Computed values

crystal, system, method, remark, partial charge of the attacked sulfur from Bader analysis [e], net atomic charge of the leaving S from Bader analysis [e], atoms-in-molecules (AIM) net charge of the molecule's nitrogen [e], QTAIM charge of the transferred H atom [e]
a-GeS2, "reaction S-S + NH3 → S-NH2 + H-S of one molecule with one S-S bond, at one 2.02 Å bond picked as typical, with the attacked S bonded to 1 S and 1 Ge, and the leaving S to 1 S and 1 Ge at an angle of 105° to the bond, with the molecule beside it, before it reacts", r2SCAN+rVV10, a learned potential made the glass, -0.29, -0.30, -1.18, 0.40